1. AgNaP₂O₆ (C2/c): r2SCAN effective electron mass at 15° to the a* axis 0.49 m0, electron effective mass me* along the b direction 0.55 m0, electron effective mass along a direction 15° from [001] 0.61 m0
2. Ba3DyRu2O9 (P63/mmc): r2SCAN principal component of the electric field gradient at the ruthenium site -9.58 ×10²¹ V/m², asymmetry parameter η of the Ru EFG tensor 0.00, Ru NQCC (absolute value) 107 MHz, highest pure quadrupole resonance frequency of ruthenium 32.0 MHz
3. Ba₂Tl₂S₃ (C2/m): r²SCAN+rVV10 formation energy -1.50 eV per atom
4. SmNi2B2 (C2/c): r2SCAN avg. Bader charge (Sm) 1.60 e, avg. Bader charge (Ni) -0.27 e, avg. Bader charge (B) -0.53 e